With DFT (PBEsol), we obtain for the band of the Hf-O stretch of O bonded to Hf and Si (mixed with the bend of SiH bonded to Hf and two O; the lower in wavenumber of 2 such; one mode per cell) at the reacting site after the step O-H* + SiH3(NSi2H6) → O-SiH3* + disilazane on OH-covered monoclinic HfO$_{2}$($\bar{1}$11) (2.3 terminal OH nm⁻², 2.3 bridging OH nm⁻²) (computational cell 1.3 nm² in area) (remark: the product may have lower forms) a bond length averaged over the stretching bonds of 2.031 angstrom.
With r2SCAN molecular dynamics, we obtain for a recoiling Al atom in AlAs (F-43m) (bonded to 4 As, 144-atom cell at 0 K, kicked along [-1 -0.72 0.65], 11° from pointing at a bonded neighbour, on a line that passes 0.5 Å from the As atom 2.4 Å ahead, one trajectory after a recoil of 22.6 eV) an excess potential energy over the defect-free crystal at t = 3.56 fs of 1.56 eV, an excess potential energy over the defect-free crystal at t = 5.43 fs of 4.41 eV, an excess potential energy over the defect-free crystal at t = 7.48 fs of 9.63 eV, an excess potential energy over the defect-free crystal at t = 11.64 fs of 15.72 eV, an excess potential energy over the defect-free crystal at t = 17 fs of 4.54 eV and an excess potential energy over the defect-free crystal at t = 25.15 fs of 4.91 eV.
Calculations on an O atom (bonded to 3 Ga at 1.87 to 1.96 Å) in amorphous In-Ga oxide (In:Ga = 1:5) (defect-free, quenched sample 6) with LAK on r2SCAN geometries (remark: such values missed their lab check; a learned potential made the glass) yield a C_Q (e²qQ/h) of ¹⁷O of 4.61 MHz.
With RPBE//rev-vdW-DF2, we obtain for the reaction Cu(hfac)(cod)* → Cu(hfac)* + cod* on Al-terminated θ-CuAl2(001) precovered with 1.6 hfac per nm² (1.83 nm² cell, cod: 1,5-cyclooctadiene, hfac: hexafluoroacetylacetonate) (remark: the surface itself rearranges; the layer rearranges into a higher form than its reference, and a lower one may exist; an adsorbed state may be short-lived; it may split as it lands; the barrier may be far too high, as the path may not begin at the reactant's lowest pose; further bonds break past the saddle; the reactant is unbound in this method, so this means little) an activation energy from the adsorbed reactant of 1.24 eV.